Simulation summary

## Bi2CSc2Y2 [I4/mmm, tetragonal]
DFT-r2SCAN results
net magnetic moment μ: 0.21 μB/atom

## Ba2GaS5Ti [Cmc2_1, orthorhombic]
r²SCAN+rVV10 results
net magnetic moment μ: 0.00 μB/atom

## KCu4(PO4)3 [P-1]
DFT-r2SCAN results
net magnetic moment μ: 0.00 μB/atom

## MnRh14Cu [P4/mmm]
DFT-r2SCAN results
net magnetic moment μ: 0.09 μB/atom

## Br3RbV [P6_3/mmc, hexagonal]
r²SCAN+U+rVV10 results
net magnetic moment μ: 0.00 μB/atom

## IrRh2Y3 [P4/mmm, tetragonal]
DFT-r2SCAN results
net magnetic moment μ: 0.03 μB/atom

## Cd2GdYb [Fm-3m, cubic]
DFT-r2SCAN results
net magnetic moment μ: 0.00 μB/atom

## FeIrZr2 [P4/mmm, tetragonal]
DFT-r2SCAN results
net magnetic moment μ: 0.00 μB/atom

## Ca2LaPt [Cmcm]
DFT-r2SCAN results
net magnetic moment μ: 0.13 μB/atom

## Ba3CrN3 [Cmcm, orthorhombic]
DFT-r2SCAN results
net magnetic moment μ: 0.00 μB/atom

## CrMgO3 [P-1, triclinic]
r²SCAN+U results
net magnetic moment μ: 0.40 μB/atom

## Cs2NpS4Sn [P2/m, monoclinic]
r²SCAN+rVV10 results
net magnetic moment μ: 0.00 μB/atom

## Cr3Zr [R-3m, rhombohedral]
DFT-r2SCAN results
net magnetic moment μ: 0.65 μB/atom

## FeIrTiZn [I-4m2, tetragonal]
DFT-r2SCAN results
net magnetic moment μ: 0.00 μB/atom

## FePd12Ti3 [P-6m2, hexagonal]
DFT-r2SCAN results
net magnetic moment μ: 0.00 μB/atom

## MnTaTi3 [C2/m, monoclinic]
DFT-r2SCAN results
net magnetic moment μ: 0.00 μB/atom

## Ca2LuO6W [C2/m, monoclinic]
r²SCAN+U results
net magnetic moment μ: 0.00 μB/atom

## CuRe2(NH3)4O8 [P-1]
r²SCAN+U+rVV10 results
net magnetic moment μ: 0.04 μB/atom

## Cl6CuKPu [P-1, triclinic]
r²SCAN+U+rVV10 results
net magnetic moment μ: 0.44 μB/atom

## Ga2Ti9Zn [P4/mmm, tetragonal]
DFT-r2SCAN results
net magnetic moment μ: 0.00 μB/atom

## O5PuTe [Pbcm, orthorhombic]
r²SCAN+rVV10 results
net magnetic moment μ: 0.29 μB/atom

## BaNiScSe3 [P-1, triclinic]
r²SCAN+rVV10 results
net magnetic moment μ: 0.00 μB/atom

## GaSe4Y6 [Cmcm, orthorhombic]
r²SCAN+rVV10 results
net magnetic moment μ: 0.12 μB/atom

## Ba6I3PPt2 [C2/m, monoclinic]
r²SCAN+rVV10 results
net magnetic moment μ: 0.07 μB/atom

## Pd12Te [P-1, triclinic]
DFT-r2SCAN results
net magnetic moment μ: 0.19 μB/atom

## Ag2CoCuF6 [P2_1/c, monoclinic]
r²SCAN+U results
net magnetic moment μ: 0.20 μB/atom

## Br7In3Pa [Cm, monoclinic]
r²SCAN+rVV10 results
net magnetic moment μ: 0.09 μB/atom

## Al4Mn3Ni [Pmmm, orthorhombic]
DFT-r2SCAN results
net magnetic moment μ: 0.00 μB/atom

## AsCuFeO6 [C2/c, monoclinic]
r²SCAN+U results
net magnetic moment μ: 0.00 μB/atom

## AgO7P2Pd [C2, monoclinic]
DFT-r2SCAN results
net magnetic moment μ: 0.00 μB/atom

## As2FeNiZr4 [Pm, monoclinic]
DFT-r2SCAN results
net magnetic moment μ: 0.00 μB/atom

## CdCr4MgO8 [F-43m, cubic]
r²SCAN+U results
net magnetic moment μ: 0.00 μB/atom